1. reaction Al(acac)(CH3)2* → Al(CH3)2* + acac* on Ru(0001), acac: acetylacetonate: optB88-vdW//rev-vdW-DF2 (remark: this method puts whole depositions too far uphill; a pose with a barely broken bond is lower) reaction energy for separately adsorbed reactants and products 0.81 eV
2. acetylacetonate dissociation into CH3C(O)CC(CH3)O and H on the Al/Rh-terminated (110) surface of RhAl, acac: acetylacetonate: RPBE//rev-vdW-DF2 (remark: not checked against measurements) reaction energy for separately adsorbed reactants and products -0.39 eV
3. a-HfO2 (6.7 OH/nm²), reaction O-H* + HfCp2Cl2 → O-Hf(C5H5)2Cl* + HCl (HfCp2Cl2 = dichlorobis(cyclopentadienyl)hafnium), 1.19 nm² surface unit cell: optB88-vdW//r2SCAN+rVV10 (remark: not checked against measurements; one patch of a glass that a learned potential made) final-state energy with products adsorbed, relative to reactants at infinite separation -0.91 eV, reaction energy between isolated reactants and isolated products -0.38 eV, desorption energy of the gaseous by-product 0.53 eV
4. the reaction Hacac* → acac* + H* on Mo(110), Hacac: acetylacetone (enol), acac: acetylacetonate: optB88-vdW//rev-vdW-DF2 (remark: not checked against measurements) reaction energy for separately adsorbed reactants and products -1.36 eV
5. loss of one Br atom from adsorbed SiBrCl3 to the surface, forming SiCl3* and Br*, on Si-terminated WSi2(112) in the tetragonal phase: optB88-vdW//rev-vdW-DF2 (remark: not checked against measurements) reaction energy for separately adsorbed reactants and products -1.59 eV
6. the reaction CH3CCN(CH3)CH3* → N(CH3)2* + CH3CC* on Al/Ni-terminated NiAl(110): rev-vdW-DF2 (remark: not checked against measurements) reaction energy for separately adsorbed reactants and products 0.06 eV
7. H-free a-SiO_xC_y with 9 at.% C (cell composition Si42C10O64), reaction Si-O + HCl → Si-Cl + H-O of one molecule with one Si-O bond, mean of representative bonds, n = 3: r2SCAN on r2SCAN+rVV10 geometries (remark: the same calculation in r2SCAN+rVV10 missed its lab check on reaction energies; the glass is a bond-switching model; at some sites the attacked bond doesn't fully break) energy of reaction from the separated gas molecule and glass, negative when energetically favored 1.19 eV
8. NH* → H* + N* on Al-terminated γ-TiAl(110): rev-vdW-DF2 (remark: not checked against measurements) reaction energy for separately adsorbed reactants and products -0.74 eV
9. surface reaction CH2N(a) → CH2(a) + N(a) on the Si termination of TiSi(210) (unit cell axes b < c < a): optB88-vdW//rev-vdW-DF2 (remark: not checked against measurements) reaction energy for separately adsorbed reactants and products -0.39 eV
10. a-SiO2 (4.1 OH/nm²), reaction [C4H11O2Si]* + Mo(CO)6 → [C4H11O2Si]Mo(CO)5* + CO at a full inhibitor layer of butyltrihydroxysilane (bound by Si(nBu)(OH)3 + H* → SiC4H11O2* + H2O; 2.8 per nm²), 1.45 nm² surface unit cell: ωB97M-V//r2SCAN+rVV10 (remark: not checked against measurements; one patch of a glass that a learned potential made; the separated products may be too high; the slab has a lower form) reaction energy between isolated reactants and isolated products 0.24 eV
11. MoO(OH)Cl2_ads + H_ads → MoOCl2_ads + H2O_ads on the Si termination of hexagonal MoSi2(10-11): rev-vdW-DF2 (remark: this method puts whole depositions too far uphill) reaction energy for separately adsorbed reactants and products 0.30 eV
12. OH-terminated 4H-SiC(0001) (one OH per surface Si atom), reaction O-H* + Ru(tmm)(CO)3 → O-Ru(CO)3(tmm·H)* (Ru(tmm)(CO)3 = tricarbonyl(trimethylenemethane)ruthenium), 0.98 nm² surface unit cell: r2SCAN+rVV10 (remark: not checked against measurements; on the hexagonally stacked one of this polytype's two terraces) adsorbed-product state energy with respect to the isolated reactants (with annealing of the surface) 0.64 eV
13. dissociation of adsorbed cyclo[CH2CH2CHCHCH2CHCHCH] into cyclo[CH2CHCHCHCH2CHCHCH]* and H* on Rh(111): RPBE//rev-vdW-DF2 (remark: not checked against measurements) reaction energy for separately adsorbed reactants and products -0.25 eV
14. H2* dissociation to 2 H* on Ni(111): optB88-vdW//rev-vdW-DF2 (remark: not checked against measurements) reaction energy for separately adsorbed reactants and products -0.79 eV
15. otherwise clean Si(001)-2×1, with its top three layers of Ge, reaction H* + H* → H2(g) (recombinative desorption) at neighbouring atoms of two dimers in one row (Ge-H and Ge-H), surface cell area 2.36 nm²: r2SCAN+rVV10 (remark: not checked against measurements; a state with two lone dangling bonds may have a lower, spin-polarized form) reaction energy including product desorption 0.95 eV, reaction energy ΔE before by-product desorption, products adsorbed 1.16 eV
16. alpha-AlF3 (01-12), 5-fold coordinated site, ligand transfer F* + BCl3 → Cl* + BFCl2, which hands Cl to a top Al atom (originally bonded to 5 F), surface unit cell of 1.92 nm²: rev-vdW-DF2//r2SCAN+rVV10 (remark: not checked against measurements; the ligand ends on another atom) ΔE (separated reactants → separated products) -0.21 eV, product desorption energy 0.13 eV
17. splitting of chemisorbed Al(C2H5)2I into adsorbed Al(C2H5)2 and an iodine adatom on Al-terminated Al3Ta(110): optB88-vdW//rev-vdW-DF2 (remark: this method puts whole depositions too far uphill) reaction energy for separately adsorbed reactants and products 0.28 eV
18. dissociation of adsorbed AlH3(N(CH3)3) into adsorbed AlH3 and adsorbed N(CH3)3 on Al/Co-terminated CoAl(110): r2SCAN+rVV10//rev-vdW-DF2 (remark: this method puts whole depositions too far uphill; the slab's lower magnetic state isn't used) reaction energy for separately adsorbed reactants and products 0.37 eV
19. reaction Sc(MeCp)3* → Sc(cyclo[C(CH2)CHCHCHCH])(MeCp)2* + H* on Al/Sc-terminated Al3Sc(111): optB88-vdW//rev-vdW-DF2 (remark: this method puts whole depositions too far uphill; a bond is so stretched that an adsorbate may be little more than its pieces) reaction energy for separately adsorbed reactants and products -0.29 eV
20. splitting of chemisorbed SiH3Cl into adsorbed SiH3 and a chlorine adatom on Si-terminated CoSi2(111): rev-vdW-DF2 (remark: not checked against measurements) reaction energy for separately adsorbed reactants and products -0.78 eV
21. clean Co(0001) surface, reaction [C6H5N]H* + MoO2Cl2 → [C6H5N]MoOCl2(OH)* at a full inhibitor layer of aniline (bound by aniline → C6H6N* + ½ H2; 2.0 per nm²), less one molecule per cell,, 1.47 nm² surface unit cell: rev-vdW-DF2//r2SCAN+rVV10 (remark: not checked against measurements; other bonds change too) final-state energy with products adsorbed, relative to reactants at infinite separation -2.93 eV
22. amorphous Si3N4 with 4.3 NH2 and 4.3 NH per 100 Å² of surface, reaction Mo(CO)6 → MoC6O6(NH2)* (in which the surface's Si-N bond parts, with what it took from the surface in brackets) at a full inhibitor layer of trichloro(propyl)silane (bound by Si(nPr)Cl3 + H* → SiC3H7Cl2* + HCl; 2.6 per nm²), less one molecule per cell,, 1.16 nm² surface unit cell: r2SCAN+rVV10 (remark: not checked against measurements; its edge-sharing tetrahedra may be unusually reactive; one patch of a glass that a learned potential made; the slab has a lower form) final-state energy with products adsorbed, relative to reactants at infinite separation 0.29 eV
23. dissociation of adsorbed RuF into adsorbed Ru and F on Al-terminated RuAl(100): RPBE//rev-vdW-DF2 (remark: this method puts whole depositions too far uphill) reaction energy for separately adsorbed reactants and products -0.73 eV
24. TiI2* + H* → TiI* + HI* on Al-terminated Al3Ti(110): r2SCAN+rVV10//rev-vdW-DF2 (remark: this method puts whole depositions too far uphill) reaction energy for separately adsorbed reactants and products 2.06 eV